DFT results

With PBEsol ΔSCF on r²SCAN geometries, we obtain for the (As$_\text{Si}$ + O$_\text{i}$) complex in α-quartz SiO$_{2}$ (P3$_{2}$21) (charge -1, atom: As with 5 O at 1.73 to 1.80 Å, part of the defect) (remark: such values missed their lab check) a ΔE$_{B}$(As 3d) relative to As_Si (q = +1) of -3.39 eV. With PBEsol ΔSCF on r²SCAN geometries, we obtain for Sn on B's site in cubic BAs (F-43m) (charge +1, atom: As with 3 B at 2.05 Å and 1 Sn at 2.43 Å, 2.4 Å from the defect) (remark: such values missed their lab check) an As 3d binding energy shift with respect to the pristine bulk of 0.45 eV. Calculations on a Cl$_\text{As}$ center in zinc-blende GaAs (charge +2, atom: As with 4 Ga at 2.41 to 2.48 Å, 4.1 Å from the defect) with HSE06 ΔSCF on r²SCAN geometries (remark: such values missed their lab check; one k-point can split like atoms by about 0.3 eV) yield an As 3d binding energy shift with respect to the pristine bulk of 0.55 eV. Calculations on interstitial H next to interstitial H in CuAu-I ordered InGaAs2 (P-4m2) (In and Ga in alternate (001) planes (the real alloy is mostly random), charge 0, atom: As with 2 Ga at 2.46 to 2.51 Å and 2 In at 2.65 Å, 2.6 Å from the defect) with r²SCAN ΔSCF (remark: such values missed their lab check; one k-point can split like atoms by about 0.3 eV) yield an As 3d binding energy shift with respect to the pristine bulk of -0.03 eV, an As 3d BE shift due to initial-state effects, relative to the perfect lattice of -0.01 eV and a final-state contribution to the As 3d core-level shift relative to the perfect crystal of -0.02 eV.